Computed values

1. CO2 in Cc: SevenNet-l3i5 (machine-learned potential) formation energy per atom -0.80 eV per atom
2. LaLuCu2O4 in P-3m1: DFT-PBEsol formation energy per atom -2.33 eV per atom